Computed values

With r2SCAN, we obtain for B-tantalum pentoxide (space group C2/c, #15) a density ρ of 8.75 g cm⁻³, an energy above the convex hull of competing phases of -112 meV/atom and a crystal binding energy relative to isolated atoms of 7.39 eV atom⁻¹. When Ta2O5 (phase not stated) is measured, the density is 7.8 g/cm³ and the cohesive energy is 7.16 eV per atom (atomization enthalpy at 298 K, from measured heats, thermochemical cycle). With r2SCAN+rVV10, we obtain for AlSiTe (space group R-3m, #166) a density ρ of 3.73 g cm⁻³, an energy above the convex hull of competing phases of 0 meV/atom and a crystal binding energy relative to isolated atoms of 3.98 eV atom⁻¹. With r2SCAN+rVV10, we obtain for Ba2Ca2Bi2S (space group I4/mmm, #139) a density ρ of 5.31 g cm⁻³, an energy above the convex hull of competing phases of -31 meV/atom and a crystal binding energy relative to isolated atoms of 4.00 eV atom⁻¹. Calculations on ScS2 (space group C2/m) with r2SCAN yield a density ρ of 3.07 g cm⁻³, an energy above the convex hull of competing phases of 72 meV/atom and a crystal binding energy relative to isolated atoms of 5.05 eV atom⁻¹. With r2SCAN, we obtain for AlB2-type niobium diboride (space group P6/mmm, #191) a density ρ of 6.87 g cm⁻³, a crystal binding energy relative to isolated atoms of 7.03 eV atom⁻¹ and a density of states at the Fermi level of 0.33 per eV per atom. Experiment gives it a density of 7 g/cm³ (ε, hexagonal, theoretical density from lattice) and a cohesive energy of 480.3 kcal/mol (derived from formation enthalpy at 298 K). With r2SCAN, we obtain for Ca5Sn2Bi (space group I4/mcm, #140) a density ρ of 4.22 g cm⁻³. Calculations on SrPr7Ni8Bi8 (space group F-43m, #216) with HSE06 yield a density ρ of 9.10 g cm⁻³ and an energy above the convex hull of competing phases of 38 meV/atom. With r2SCAN, we obtain for K3Tl(TeO3)2 (space group P-3, #147) a density ρ of 4.55 g cm⁻³, an energy above the convex hull of competing phases of 24 meV/atom and a crystal binding energy relative to isolated atoms of 3.64 eV atom⁻¹. Calculations on BiGa7Si8O28 (space group P1, #1) with r2SCAN yield a density ρ of 4.58 g cm⁻³, an energy above the convex hull of competing phases of 54 meV/atom and a crystal binding energy relative to isolated atoms of 5.66 eV atom⁻¹. Calculations on NdNi4Ga6 (space group P-6m2, #187) with r2SCAN yield a density ρ of 8.16 g cm⁻³, an energy above the convex hull of competing phases of 49 meV/atom and a density of states at the Fermi level of 0.48 per eV per atom. Calculations on La15Ni20P20O10F (space group I4) (no spin) with r2SCAN yield a density ρ of 6.29 g cm⁻³, a crystal binding energy relative to isolated atoms of 5.50 eV atom⁻¹ and a density of states at the Fermi level of 0.407 per eV per atom. With r2SCAN+rVV10, we obtain for AgIn2SbTe2 (space group I-4m2, #119) a density ρ of 5.82 g cm⁻³, an energy above the convex hull of competing phases of 16 meV/atom and a crystal binding energy relative to isolated atoms of 2.97 eV atom⁻¹. With r2SCAN, we obtain for V2Al3 (space group P4/m, #83) a density ρ of 4.26 g cm⁻³, a crystal binding energy relative to isolated atoms of 4.29 eV atom⁻¹ and a density of states at the Fermi level of 0.65 per eV per atom. Calculations on SO2 (sulfur dioxide) (space group Aea2, #41) with r2SCAN+rVV10 yield a density ρ of 2.09 g cm⁻³, an energy above the convex hull of competing phases of -32 meV/atom and a crystal binding energy relative to isolated atoms of 3.99 eV atom⁻¹. Experiment gives SO2 (phase not stated) a density of 1.928 g/cm³ (82 K). Calculations on Na2ZnAlF7 (space group Imma) with r2SCAN yield a density ρ of 3.45 g cm⁻³, an energy above the convex hull of competing phases of 9 meV/atom and a crystal binding energy relative to isolated atoms of 4.44 eV atom⁻¹. With r2SCAN+rVV10, we obtain for Co3PdTe8 (space group C2/m) a density ρ of 7.81 g cm⁻³, an energy above the convex hull of competing phases of 16 meV/atom, a crystal binding energy relative to isolated atoms of 3.50 eV atom⁻¹ and a density of states at the Fermi level of 0.39 per eV per atom. With r2SCAN, we obtain for Ba2AuZn3 (space group Fmmm, #69) a density ρ of 6.60 g cm⁻³, an energy above the convex hull of competing phases of 32 meV/atom, a crystal binding energy relative to isolated atoms of 2.37 eV atom⁻¹ and a density of states at the Fermi level of 0.56 per eV per atom. Calculations on Y2TeSe (space group R3m, #160) with r2SCAN yield a density ρ of 5.92 g cm⁻³, an energy above the convex hull of competing phases of 124 meV/atom, a crystal binding energy relative to isolated atoms of 4.96 eV atom⁻¹ and a density of states at the Fermi level of 0.47 per eV per atom. Calculations on Ti2V2Co (space group I4/mmm, #139) with r2SCAN+rVV10 yield a density ρ of 6.18 g cm⁻³, an energy above the convex hull of competing phases of 13 meV/atom, a crystal binding energy relative to isolated atoms of 5.09 eV atom⁻¹ and a density of states at the Fermi level of 1.07 per eV per atom. With r2SCAN, we obtain for K2BaNb2O7 (space group I4/mmm, #139) a density ρ of 4.81 g cm⁻³ and a crystal binding energy relative to isolated atoms of 5.90 eV atom⁻¹. With r2SCAN, we obtain for Ti53CdC27N27 (space group P1, #1) a density ρ of 5.23 g cm⁻³, an energy above the convex hull of competing phases of 49 meV/atom, a crystal binding energy relative to isolated atoms of 6.85 eV atom⁻¹ and a density of states at the Fermi level of 0.31 per eV per atom. Calculations on Sr2Cu3 (space group Cmce, #64) (non-spin-polarized) with r2SCAN yield a density ρ of 5.38 g cm⁻³, a crystal binding energy relative to isolated atoms of 3.04 eV atom⁻¹ and a density of states at the Fermi level of 0.609 per eV per atom. With r2SCAN, we obtain for CeNi (space group Cmcm, #63) a density ρ of 8.05 g cm⁻³, a crystal binding energy relative to isolated atoms of 4.58 eV atom⁻¹ and a density of states at the Fermi level of 1.927 per eV per atom. With r2SCAN, we obtain for Be2Pb2SbP3 (space group C2, #5) a density ρ of 5.89 g cm⁻³, an energy above the convex hull of competing phases of 225 meV/atom, a crystal binding energy relative to isolated atoms of 3.27 eV atom⁻¹ and a density of states at the Fermi level of 0.04 per eV per atom.